- 4H-SiC [P63mc], Ti on Si's site next to a vacancy of C, on the hexagonal site of C and the quasi-cubic site of Si, net spin 0 μB at charge +2 and 1 μB at charge +1: DFT-HSE06 (remark: such energies were too low in their lab check) vertical emission energy if radiative (electron capture at charge +2) 1.83 eV, vertical photoionization energy (electron release from charge +1) 2.71 eV, vertical emission energy if radiative (hole capture at charge +1) 0.43 eV, vertical photoionization energy (hole release from charge +2) 1.31 eV
- m-HfO2, Zr_{Hf}-V_{O}, on the O site with 4 Hf neighbours at a mean 2.20 Å, net spin 0 μB at charge 0 and 1 μB at charge -1: DFT-r2SCAN (remark: the host also self-traps holes; such energies were too low in their lab check) vertical emission energy if radiative (hole capture at charge -1) 3.56 eV
- diamond (C), F_{C}, net spin 1 μB at charge +2 and 0 μB at charge +1: DD-r2SCAN (remark: may be a broken-symmetry spin state; such values missed their lab check) vertical emission energy if radiative (electron capture at charge +2) 5.17 eV, vertical photoionization energy (electron release from charge +1) 5.56 eV, vertical photoionization energy (hole release from charge +2) 0.41 eV
- beta-Si3N4 [P63/m], Y on Si's site, net spin 2 μB at charge +1 and 1 μB at charge 0: DD-r2SCAN (remark: it has rearranged away from the named sites; such values missed their lab check) vertical emission energy if radiative (electron capture at charge +1) 5.09 eV, vertical photoionization energy (electron release from charge 0) 6.91 eV, vertical photoionization energy (hole release from charge +1) 1.87 eV